Calculated properties

Within r²SCAN+rVV10, the band of the bend of OH bonded to Si (2 modes per cell) at the reacting site after the step Hf-O-H* + GaMe3 → Hf-O-GaMe2* + CH4 (earlier: HfCl4 binds at O-H and loses Cl as HCl, then H2O replaces the grafted group's Cl with OH, releasing HCl (three times)) on OH-terminated α-cristobalite SiO2(101) with 4.9 single Si-OH groups per nm² (1.6 nm² surface cell) (remark: such values missed their lab check in r2SCAN+rVV10; the product may have lower forms) is found to have an intensity-weighted harmonic frequency ΣI_iω_i/ΣI_i of 1048 cm^-1.